Calculated properties

Compound & Symmetry & Theory & Result \\
\hline
W$_2$BaTeO$_9$ & P2$_1$ & GW (G₀W₀@r²SCAN) & calculated band gap 5.27 eV \\
AgCuPd & C2/m & r2SCAN & field gradient Vzz (Pd) -2.58 ×10²¹ V/m²; field gradient's asymmetry (Pd) 0.21; quadrupole coupling size (Pd) 41.1 MHz; highest NQR line (Pd) 12.2 MHz; field gradient Vzz (Cu) 1.12 ×10²¹ V/m²; field gradient's asymmetry (Cu) 0.24 \\